Q: What does PBEsol give for ordered Mg0.75Hg0.25O (Cmmm)?
A: The GH is 61.26 GPa, the VRH Young's modulus is 161.7 GPa, the Hill-averaged Poisson ratio is 0.320, the longitudinal wave velocity of the polycrystalline aggregate is 5.960 km s⁻¹ and the polycrystalline transverse sound velocity is 3.067 km s⁻¹.

Task: estimate the PET-OMat-S (machine-learned potential) result for MnRe2FeB4 (Pm).
Answer: GH 122.7 GPa, VRH Young's modulus 320.7 GPa, highest Γ-point phonon frequency of the simulation cell 760.7 cm-1, alloy formation enthalpy from the Pm parent compounds Mn3FeB4 and Re3FeB4 -19.32 meV per atom, Hill-averaged Poisson ratio 0.307 and longitudinal wave velocity of the polycrystalline aggregate 6.106 km s⁻¹

Task: estimate the optPBE-vdW result for Ni2AuIn (P4/mmm).
Answer: GH 53.56 GPa, VRH Young's modulus 142.1 GPa, c11 201.0 GPa, c12 97.48 GPa, c13 116.0 GPa and c33 169.4 GPa

Q: What does MACE-MPA-0+D3(BJ) (machine-learned potential) give for AuPSeS (P1)?
A: The GH is 16.88 GPa, the VRH Young's modulus is 43.92 GPa, the highest Γ-point phonon frequency of the simulation cell is 560.7 cm-1 and the Hill-averaged Poisson ratio is 0.301.